Computed values

formula, symmetry, system, functional, remark, result
LuZnSn2, -, "(100)-oriented film, roughly 8 Å in thickness, outermost Lu sites occupied by Sc", LDA, -, N(E) within ~0.2 eV of E_F 0.683 states/eV per atom
Ga3BNAs3, "Cm, #8", -, mBEEF, -, N(E) within ~0.2 eV of E_F 0.053 states/eV per atom
Fe8N, -, "(101) film, about 8 Å thick, with Co for the outermost Fe", optPBE-vdW, -, N(E) within ~0.2 eV of E_F 1.008 states/eV per atom; spin polarization P close to the Fermi level -27.80 %; largest local magnetic moment (spin contribution) 2.813 μ_B
(11-20)-oriented Mg6Pd2Zn surface, "P-3m1, #164", 4.6 Å slab, rev-vdW-DF2, doubtful, N(E) within ~0.2 eV of E_F 0.493 states/eV per atom
NbNiSn, F-43m, "(110) surface, 10.5 Å film", GGA-PBEsol, -, N(E) within ~0.2 eV of E_F 0.500 states/eV per atom
Ta3Pd, "Cmmm, #65", -, r2SCAN+SOC, -, N(E) within ~0.2 eV of E_F 0.952 states/eV per atom; mean magnitude of the group velocity on the Fermi surface 3.962 10⁵ m/s
CoNiW2P4, "P-3m1, #164", -, r²SCAN, -, N(E) within ~0.2 eV of E_F 0.308 states/eV per atom
YScSb2, -, "(001)-oriented film, parent-cubic {110} orientation, thickness of about 8 Å, with replacement of the outermost antimony by bismuth", GGA-PBEsol, -, N(E) within ~0.2 eV of E_F 0.412 states/eV per atom
(001)-oriented PdIn surface, "P213, #198", 7.8 Å slab, TM, doubtful, N(E) within ~0.2 eV of E_F 0.327 states/eV per atom
(110)-oriented Co3Ni2Si5 surface, "P4/mmm, #123", 7.9 Å slab, HISS, -, N(E) within ~0.2 eV of E_F 0.255 states/eV per atom
(110)-oriented BaSr2Zn surface, "P4/mmm, #123", 11.2 Å slab, GGA-PBEsol, -, N(E) within ~0.2 eV of E_F 1.235 states/eV per atom
(100)-oriented YbRu2Ge2 surface, "I4/mmm, #139", 8.4 Å slab, r2SCAN+SOC, "doubtful: the average over energy may be far from the value at the Fermi level itself, and can even change the other way", N(E) within ~0.2 eV of E_F 2.548 states/eV per atom